Simulation summary

| Crystal | Theory | Result |
|---|---|---|
| film of LaH2(111) (Fm-3m) on WTe2(001) (Pmn21) | r2SCAN+rVV10 | work of separation 1.10 J/m²; shortest distance across 3.16 Å; contact potential -2.17 eV |
| film of Ta2AlC(0001) (P63/mmc) on BaO(100) (Fm-3m) | r2SCAN+rVV10 | shortest distance across 1.98 Å; interface dipole 4.29 eV |